- Rb2Cd2OSe2 (C2/m), (010) surface, 10.6 Å film: DFT (r2SCAN) valence band maximum below the vacuum level 4.77 eV
- Mn2SiW (Fm-3m), (110) facet, 8.1 Å film: hybrid DFT (HSE06) theoretical electronic band gap 0.00 eV
- NiAs-type SeTi (P63/mmc), Ni_{Ti}, 1 in 18: hybrid DFT (HSE06) electronic density of states near the Fermi level (within about 0.4 eV) 0.464 states/eV per atom
- CTi2 (I41/amd), Cu_{Ti}, 1 in 16: DFT (PBEsol) electronic density of states near the Fermi level (within about 0.4 eV) 0.655 states/eV per atom
- SnPt3SSe7 (P3m1), neutral Pt vacancy (site 1 of 3), 36-atom cell, from the pure elements: DFT (r2SCAN) (remark: doubtful: it includes the strain energy of another functional's geometry) formation energy 3.48 eV
- Sr3Cu2O5 (Immm): MACE-MPA-0 (machine-learned potential) heat of formation -2.08 eV per atom
- V4Ni2P3 (Amm2): DFT (r2SCAN) Debye temperature from elastic constants 592.6 K
- YPd3AuB (P6/mmm), Ca substituting for Y (18-fold site), 1 in 6: DFT (r2SCAN) substitutional energy 0.29 eV
- Co2GeSnZn2 (Amm2): DFT (r2SCAN) V/N 15.6 Å³/atom
- Ge2Mo (P6222), (0001) facet, 13.5 Å film: DFT-LDA work function φ 4.58 eV
- Hf3S5Te (P3m1): r2SCAN+D3(BJ) a-axis length 3.677 Å, c 18.17 Å
- Ag4AuSn, slab cut parallel to the (010) plane, about 9 Å thick (on the ordered crystal's own axes), with Sb for the outermost Sn: HSEsol (remark: doubtful) electronic density of states near the Fermi level (within about 0.2 eV) 0.341 states/eV per atom